Crystal  Symmetry  Functional  Formation enthalpy [eV per atom]
PoSe3  P-3m1  optB86b-vdW  -0.04
CsKIn2Sb8  P2  r²SCAN+rVV10  -0.26
Cd3BeTe4 (cadmium beryllium telluride)  I-42m  r²SCAN  -0.53
DyLuNi3OP3  P4/nmm  r²SCAN  -1.52